DFT results

Crystal  Symmetry  System  measured  Theory  Remark  Result
BaNiO3  P63mc  -  -  optB86b-vdW  -  calculated largest energy gap near the Fermi level 1.130 eV; calculated energy gap between occupied and unoccupied states 1.130 eV
tetragonal RbK2TeH  P4/mmm  Cs incorporated on the Rb sublattice (Cs_Rb), 12.5% Cs doping  -  HSE  doubtful  calculated largest energy gap near the Fermi level 3.426 eV; calculated energy gap between occupied and unoccupied states 3.426 eV
monoclinic Rb4AuI2Cl  P2/m  Se incorporated on the Cl sublattice (Se_Cl), 1/4 substitution  -  revM11  doubtful  calculated largest energy gap near the Fermi level 6.491 eV
chalcopyrite-type ZnGeP2  -  Bi incorporated on the Ge sublattice (Bi_Ge), 1/16 substitution  undoped ZnGeP2 (chalcopyrite, I-42d): band gap = 2.2 eV (298 K)  HSE  -  calculated largest energy gap near the Fermi level 0.896 eV; calculated energy gap between occupied and unoccupied states 0.000 eV
Ba5P4  Cmce  -  -  HSE  -  calculated largest energy gap near the Fermi level 1.596 eV; calculated energy gap between occupied and unoccupied states 1.596 eV
trigonal Cd4Zn2S5Te  P3m1  -  -  HSE  -  calculated largest energy gap near the Fermi level 1.165 eV; calculated energy gap between occupied and unoccupied states 1.165 eV
RbKAu2S2  Amm2  P substituting for S (6-fold site), 1 in 8  -  HISS  doubtful  calculated largest energy gap near the Fermi level 1.664 eV
orthorhombic ordered In0.375Ga0.25Al0.375N  Cmm2  Zn incorporated on the Ga sublattice (Zn_Ga) (site 2 of 2), 1/4 substitution  -  GGA-PBEsol  -  calculated largest energy gap near the Fermi level 0.906 eV; calculated energy gap between occupied and unoccupied states 0.000 eV
rhombohedral RuGaF6  R-3  neutral Ga antisite on the Ru site (Ga_Ru), 32-atom host supercell  -  HSE  doubtful  calculated largest energy gap near the Fermi level 2.803 eV
tetragonal Ga2SiS  I-42d  Sb incorporated on the Si sublattice (Sb_Si), 25% Sb doping  -  r²SCAN  -  calculated largest energy gap near the Fermi level 1.485 eV; calculated energy gap between occupied and unoccupied states 0.000 eV
monoclinic ordered In0.5Al0.5P0.875As0.125  P2  S incorporated on the P sublattice (S_P) (site 3 of 5), 1/14 substitution  -  HSE  -  calculated largest energy gap near the Fermi level 1.944 eV; calculated energy gap between occupied and unoccupied states 0.000 eV
rhombohedral Ca3Sb2S4Te2  R-3m  -  -  DD-r2SCANH  -  calculated largest energy gap near the Fermi level 1.717 eV; calculated energy gap between occupied and unoccupied states 1.717 eV